DFT results

InPd2Hf in P4/mmm, neutral hafnium on the palladium site, 32-atom cell, from the pure elements by SevenNet-0 (machine-learned potential) → formation energy 1.2 eV
VNb2Ge6 in C222 by r2SCAN+SOC → density of states within about 0.4 eV of the Fermi level 0.386 states/eV per atom
TiZr2GeO8 in Imm2, (010) face, 9.9 Å film by r2SCAN meta-GGA → ionization potential 7.4 eV
Ag2CaLi2As2 in R-3m, (10-11) face, 3.7 Å film by r2SCAN meta-GGA → surface energy 1.0 J/m²
SnAg3Mg4 in R-3m, (11-20) face, 11.8 Å film by DFT-LDA (remark: doubtful: it includes the strain energy of another functional's geometry) → surface energy 1.0 J/m²
BaB2GeO6 in R-3 by WC → calculated widest gap near the Fermi level 4.248 eV, calculated gap between filled and empty levels 4.248 eV
VZrHfN3 in Imm2, (010) face, 8.9 Å film by DFT (PBEsol) → surface energy 1.5 J/m²
LiH3SO in C2/m by MACE-MPA-0+D3(BJ) (machine-learned potential) → volume 11 Å³ per atom
AgAu8 in I4/mmm, (110) face, 18.3 Å film by DFT-LDA (remark: doubtful) → density of states within about 0.2 eV of the Fermi level 0.250 states/eV per atom
Bi2Pd3S2 in I2_13, tungsten-on-bismuth substitution, 1 in 8 by HSE06 hybrid DFT → density of states within about 0.4 eV of the Fermi level 0.357 states/eV per atom
IrLaGeN in P4/nmm by SevenNet-l3i5 (machine-learned potential) → volume 18 Å³ per atom
ZnNi2Sc in P4/mmm, (110) face, 4.4 Å film by r2SCAN meta-GGA → mean distance to the nearest neighbour 2.457 Å, distance between the film's outermost nuclei 2.556 Å, shortest distance between two atoms 2.428 Å